First-principles data

Q: What does HSE06 with spin-orbit coupling where it matters, at 300 K give for orthorhombic CuGa3P2S2 (Pmc21, #26) (carriers: holes)?
A: The m*_DOS,h (HSE06) is 1.14 m_0.